DD-RSH-CAM with spin-orbit coupling gives K8Tl3MgNbO3F12 in I4mm a theoretical Eg of 4.94 eV.
HSE06 gives LiAg3Mg4Zn4Al4O16 in P1 a theoretical Eg of 2.68 eV.
HSE06+D3 gives CsGaBr3 in Fm-3m a theoretical Eg of 1.40 eV.
DD-RSH-CAM with spin-orbit coupling gives AlHfF7 in P21/c a theoretical Eg of 13.28 eV.
r2SCANh gives Bi3AlO6 in Cmc21 a theoretical Eg of 3.80 eV.
G0W0 with spin-orbit coupling gives CdZn3Ga4Sb4Te4 in Cm a theoretical Eg of 1.19 eV.
GW (G₀W₀@r2SCAN) predicts that CaAgSF in Pccm (start: r²SCAN) has a theoretical Eg of 3.24 eV.
r2SCAN gives Ta3V4C5As3 in P3m1 a theoretical Eg of 0.00 eV.
HSE06 with spin-orbit coupling gives TaOI2 in C2/m a theoretical Eg of 1.63 eV.
r2SCANh predicts that SrSnAs2 in Fdd2 has a theoretical Eg of 1.50 eV.
HSE06 predicts that PbTi2O6 in C2/m has a theoretical Eg of 2.37 eV.
HSE06 gives BaB4N5H in Pnma a theoretical Eg of 3.74 eV.
HSE06 predicts that Hg2ZnTeSe2 in I-4m2 has a theoretical Eg of 0.32 eV.
r2SCAN predicts that Ba3In2N4 in C2/c has a theoretical Eg of 1.53 eV.
r2SCANh gives Cu12Hg5CdIn11BS30 in P1 a theoretical Eg of 0.79 eV.
r2SCAN gives Dy15SbO24 in R3 (remark: 4f levels left out) a theoretical Eg of 3.23 eV.
r2SCAN gives ZnSF2 in R3 a theoretical Eg of 3.02 eV.
HSE06 predicts that Bi3O4I in P2/c has a theoretical Eg of 3.26 eV.
DD-r2SCANH with spin-orbit coupling predicts that LuHO in F-43m has a theoretical Eg of 5.82 eV.
HSE06 gives Tb3AsSe3 in Pm-3m (remark: 4f levels left out) a theoretical Eg of 0.63 eV.
HSE06 predicts that Tl2CdGeTe4 in I-42m has a theoretical Eg of 0.72 eV.
HSEsol predicts that Ba3Ge4S in Pnma has a theoretical Eg of 1.01 eV.
r2SCAN gives Hf4As8O27 in P1 a theoretical Eg of 3.40 eV.
Experimentally, Sm2O3 (Ia-3) has a band gap of 5.0 eV (cubic). HSE06 predicts that bixbyite-type Sm2O3 (remark: 4f levels left out) has a theoretical Eg of 5.26 eV.
HSE06+D3 predicts that HgCdZn(SH)S2Cl in Pm has a theoretical Eg of 2.52 eV.
HSE06 gives In2SnO5 in C2/c a theoretical Eg of 3.00 eV.
HSE06 predicts that CsOH in Pnna has a theoretical Eg of 4.08 eV.
HSE06 with spin-orbit coupling predicts that Lu2AgCuS4 in P3m1 has a theoretical Eg of 2.63 eV.
r2SCAN+U+rVV10 gives NiMo2O7 in P2/c a theoretical Eg of 2.49 eV.
HSE06 gives 3R-MoS2 in R3m a theoretical Eg of 1.42 eV.
G0W0 with spin-orbit coupling predicts that Li11Mg2Ga5Al6O24 in P1 has a theoretical Eg of 6.68 eV.
r2SCAN+D4 gives RbCr2Te4 in R-3m a theoretical Eg of 0.00 eV.